Simulation summary

SG4 run on Ti3NbGa2N2 (No. 156) finished: volume = 13 Å³ per atom
DFT-r2SCAN run on wurtzite SiC, under +3% shear between [1-100] and [11-20] finished: lowest optical phonon at the zone centre (negative if imaginary) = 268.5 cm⁻¹, mean electronic relative permittivity = 6.596, long-wavelength refractive index (mean over directions) = 2.568; vs observed: unstrained SiC (2H, P63mc): electronic permittivity 6.51 (in the basal plane), refractive index 2.6686 (at 500 nm)
DFT (LDA) run on ordered CaZn0.25Hg0.75As (No. 1) (remark: doubtful: the gap is so narrow that the bands may be inverted) finished: electron effective mass = 0.22 electron masses
DFT-PBEsol run on Pt2Al3 (No. 164) finished: density of states within about 0.2 eV of the Fermi level = 0.173 states/eV per atom